With PBE, we obtain for CoCrO₃ (space group R32, no. 155) a net magnetization of 0.0 Bohr magnetons per atom.

With r2SCAN, we obtain for Sc₂CrO₅ (space group Cmc2₁, no. 36) a net magnetization of 0.2 Bohr magnetons per atom.

Calculations on VSTe (space group P3m1, no. 156) (cell parameters taken from HfSTe) with PBE yield a net magnetization of 0.4 Bohr magnetons per atom.

Calculations on NaYCrO₄ (space group Pbcm, no. 57) with PBE+U yield a net magnetization of 0.3 Bohr magnetons per atom.

Calculations on RuAsBr (space group P6̄m2, no. 187) (cell parameters taken from MoAsBr) with rev-vdW-DF2 yield a net magnetization of 0.5 Bohr magnetons per atom.

With PBE, we obtain for FeCoPd (space group Pmm2) (on the lattice of FeCoNi) a net magnetization of 1.5 Bohr magnetons per atom.

Calculations on Co₂Ge (space group Pnma, no. 62) with r2SCAN+rVV10 yield a net magnetization of 0.6 Bohr magnetons per atom.

Calculations on Co3Bi2Te2 (space group C2/m) with PBE yield a net magnetization of 0.2 Bohr magnetons per atom.